DFT results

SiI3CH3 adsorbed on Si-terminated ZrSi2(021) (axes c < a < b); RPBE//rev-vdW-DF2 (remark: the same calculation in rev-vdW-DF2 missed its lab check); adsorption energy (negative if bound): 0.60 eV; formation energy (against CH4(g), SiH4(g), HI(g) and H2(g)): -0.98 eV
OH on a Si(100)-(2×1) slab whose dimer atoms each carry one H, adsorbed as the whole molecule, 0.85 per square nanometre; r2SCAN+rVV10 (remark: not checked against measurements; a bond of the surface opens); adsorption energy (negative if bound): -2.57 eV
Co(iPr-amd)2 adsorbed on Co/Si-terminated CoSi(100), iPr-amd: N,N'-diisopropylacetamidinate; rev-vdW-DF2 (remark: this method missed its lab check; close to its periodic image, so may depend on the cell's size); adsorption energy (negative if bound): -4.35 eV; formation energy (against Co(s), CH4(g), NH3(g) and H2(g)): 10.91 eV
CH<sub>3</sub>C(CH<sub>3</sub>)C(CH<sub>3</sub>)CH<sub>3</sub>/Ru(0001) adsorption system; r2SCAN+rVV10//rev-vdW-DF2 (remark: the same calculation in rev-vdW-DF2 missed its lab check); adsorption energy (negative if bound): -1.58 eV; formation energy (against CH4(g) and H2(g)): 3.48 eV
SiHCl<sub>3</sub> on α-cristobalite SiO<sub>2</sub>(101) with 2.4 trimethylsiloxy and 2.4 OH groups per nm², adsorbed as the whole molecule, 0.61 per square nanometre; r2SCAN+rVV10 (remark: not checked against measurements; one of several forms of this termination); adsorption energy (negative if bound): -0.38 eV
Al(tBu)3 adsorbed on hydroxylated α-Al2O3(0001), with 15.3 bridging OH per nm², coverage 0.73 per nm², intact; rev-vdW-DF2//r2SCAN+rVV10 (remark: not checked against measurements; a bond of the surface opens); adsorption energy (negative if bound): -0.73 eV
ZrCl<sub>4</sub> adsorbed on chlorinated m-HfO<sub>2</sub>(-111) (2.3 nm⁻² terminal Cl, 6.9 nm⁻² bridging Cl), adsorbed as the whole molecule, 0.76 per square nanometre; ωB97M-V//r2SCAN+rVV10 (remark: not checked against measurements); adsorption energy (negative if bound): -0.66 eV
SiH(NMe2)3 adsorbed on bare Cu(111), coverage 1.14 per nm², intact; rev-vdW-DF2 (remark: the same calculation in r2SCAN+rVV10 missed its lab check); adsorption energy (negative if bound): -0.91 eV